Computed values

## homogeneous gas reaction TaI₅ + GeH₂ → Ta(GeH₂I)I₄ (bond insertion)
PW6B95-D3(BJ)//ωB97X-D3(BJ) results
remark: the same calculation in ωB97M-V missed its lab check on transition metals' reaction enthalpies; the bond is only partly broken in the product
enthalpy of reaction at 298 K: -190.0 kJ mol⁻¹

## homogeneous gas reaction HfI₄ + SiHCl → Hf(SiHClI)I₃ (bond insertion)
PW6B95-D3(BJ)//ωB97X-D3(BJ) results
remark: the same calculation in ωB97M-V missed its lab check on transition metals' reaction enthalpies; the bond is only partly broken in the product
enthalpy of reaction at 298 K: -115.7 kJ mol⁻¹

## gas-phase oxygen transfer MoCp(CO)(NO) + N2O → MoOCp(CO)(NO) + N2
PBE0-D3(BJ)//ωB97X-D3(BJ) (ωB97X-V for some structures) results
remark: the same calculation in ωB97M-V missed its lab check on transition metals' reaction enthalpies
enthalpy of reaction at 298 K: -248.5 kJ mol⁻¹

## the gas-phase protolysis SiHClF2 + HF → SiHF3 + HCl
PW6B95-D3(BJ)//ωB97X-D3(BJ) results
enthalpy of reaction at 298 K: -55.7 kJ mol⁻¹

## gas-phase abstraction Si(CH3)3(N(CH3)2) + F → Si(CH2)(CH3)2(N(CH3)2) + HF
PW6B95-D3(BJ)//ωB97X-D3(BJ) results
enthalpy of reaction at 298 K: -138.4 kJ mol⁻¹

## gas-phase reaction Mo(MeCp)(CO)(NO) + Si(OH)(CH3)(OSiH3)2 → MoH(OSi(CH3)(OSiH3)2)(MeCp)(CO)(NO), second reactant: a molecular model of a silanol beside a methyl; surface modeled: a low-k organosilicate
ωB97M-V//ωB97X-D3(BJ) results
remark: not checked against measurements; the path may end in a higher isomer of the product
enthalpy of reaction at 298 K: -129.1 kJ mol⁻¹
reaction free energy ΔG at 100 °C and 1 bar: -45.1 kJ mol⁻¹
reaction free energy ΔG at 200 °C and 1 bar: -21.7 kJ mol⁻¹
reaction free energy ΔG at 300 °C and 1 bar: 1.6 kJ mol⁻¹
reaction free energy ΔG at 400 °C and 1 bar: 24.9 kJ mol⁻¹

## gas-phase conversion of In(CH₃)₃ to In(CH₃)₂Br via protonolysis by HBr with release of CH₄
r2SCAN-D4//ωB97X-D3(BJ) results
enthalpy of reaction at 298 K: -186.5 kJ mol⁻¹

## ScBr₃ + BCl₃ → ScBr₂Cl + BBrCl₂ (gas-phase ligand exchange)
CCSD(T)//ωB97X-D3(BJ) results
remark: not checked against measurements
enthalpy of reaction at 298 K: 11.6 kJ mol⁻¹